First-principles data

crystal & case & method & remark & result \\
\hline
Co(CH3CH(CH2)CH3)(tmeda)Cl adsorbed on Al/Co-terminated CoAl(110) & tmeda: tetramethylethylenediamine & optB88-vdW//rev-vdW-DF2 & the same calculation in rev-vdW-DF2 missed its lab check; a bond is so stretched that an adsorbate may be little more than its pieces & formation energy referenced to solid Co and gas-phase CH$_4$, NH$_3$, HCl and H$_2$ 6.05 eV \\
CH$_2$CHCH$_2$-precovered Mo(110) (2.7 CH$_2$CHCH$_2$ per nm²) with adsorbed CH$_3$CH$_2$O & 1.12 nm² cell & r2SCAN+rVV10//rev-vdW-DF2 & the same calculation in rev-vdW-DF2 missed its lab check on clean surfaces & E$_{form}$ (ref. CH$_4$(g), H$_2$O(g), H$_2$(g)) 0.14 eV; shift in adsorption energy vs. the clean surface (positive if weaker) 0.28 eV \\
RhF on Si-precovered Rh(111) (15.9 Si/nm²) & 1.01 nm² cell & rev-vdW-DF2 & this method missed its lab check on clean surfaces & E$_f$ [reference phases: Rh(s), HF(g), H$_2$(g)] -0.52 eV; shift in adsorption energy vs. the clean surface (positive if weaker) -1.55 eV \\
SiCH3 adsorbed on Si-terminated NbSi2(10-12) & - & r2SCAN+rVV10//rev-vdW-DF2 & the same calculation in rev-vdW-DF2 missed its lab check & E$_{form}$ (ref. CH$_4$(g), SiH$_4$(g), H$_2$(g)) -0.62 eV \\
cyclo[CH(SiCl$_2$)CHCHCHCH] adsorbate on the Si-terminated (111) surface of NiSi$_2$ & - & r2SCAN+rVV10//rev-vdW-DF2 & the same calculation in rev-vdW-DF2 missed its lab check & ΔE$_{form}$ (ref. HCl(g), SiH$_4$(g), CH$_4$(g), H$_2$(g)) 3.02 eV \\
fluorine-on-oxygen substitutional defect in amorphous indium-gallium-zinc oxide (In:Ga:Zn molar ratio of 1:2:1) & at an O site originally bonded to Ga at 1.83 Å, In at 2.06 Å, Zn at 2.19 Å, Fermi level at the conduction band minimum, against ½F2 and ½O2 & r2SCAN & a learned potential made the glass; not checked against measurements; one site in one model; may include the glass's own relaxation & formation energy of the defect in the +1 charge state -1.48 eV \\
atomic C adsorbed on Ru(10-15) precovered with 14.8 O per nm² & 1.35 nm² cell & r2SCAN+rVV10//rev-vdW-DF2 & the same calculation in rev-vdW-DF2 missed its lab check on clean surfaces; the surface itself rearranges; the layer rearranges into a higher form than its reference, and a lower one may exist; the search may have missed a lower arrangement of the layer & formation energy with CH$_4$(g) and H$_2$(g) as reference states 2.34 eV; shift in adsorption energy vs. the clean surface (positive if weaker) 1.25 eV \\
Cl_i in a-InGaZnO$_4$ (quench rate 3 K/ps) & at a site where it rests at charge -1 as a chloride ion, with Cl bonded to Ga at 2.47 Å, In at 2.55 Å, Zn at 2.75 Å, Fermi level at the conduction band minimum, against ½Cl2 & DD-PBE0 & a learned potential made the glass; not checked against measurements; one site in one model; includes a lasting rearrangement of the glass & formation energy of the defect in the -1 charge state -1.12 eV \\
CH adsorbed on Si-terminated ZrSi2(021) (axes c < a < b) & - & r2SCAN+rVV10//rev-vdW-DF2 & the same calculation in rev-vdW-DF2 missed its lab check & formation energy with CH$_4$(g) and H$_2$(g) as reference states 0.73 eV \\
Ti(CH3C(CH2)CH3)CpCl2 adsorbed on Al-terminated Al3Ti(110) & - & r2SCAN+rVV10//rev-vdW-DF2 & the same calculation in rev-vdW-DF2 missed its lab check; some starts fell apart, so it may be short-lived & energy of formation from Ti(s), CH$_4$(g), HCl(g) and H$_2$(g) 5.33 eV \\
single water molecule incorporated molecularly or as two hydroxyl groups in amorphous indium gallium zinc oxide (In:Ga:Zn = 2:1:1) & at a site beside a void where it rests at charge 0 as two hydroxyls, with O bonded to In at 2.14 Å, In at 2.14 Å, and O bonded to Zn at 2.06 Å, In at 2.12 Å, Fermi level at the conduction band minimum, against water vapour & r2SCAN & a learned potential made the glass; not checked against measurements, and a related check on crystals missed; without dispersion; one site in one model & formation energy of the defect in the 0 charge state -1.21 eV \\
self-trapped-hole peroxide state (q = +2) in a-In-Ga-Zn-O with In:Ga:Zn = 2:3:1 & on atoms within a few Å of an O site at the top of the valence band, originally bonded to Zn at 1.90 Å, Zn at 1.92 Å, In at 2.07 Å, Fermi level at the conduction band minimum, against the perfect film & DD-PBE0 & a learned potential made the glass; not checked against measurements, and a related check on crystals missed; one site in one model & formation energy of the defect in the +2 charge state 4.15 eV \\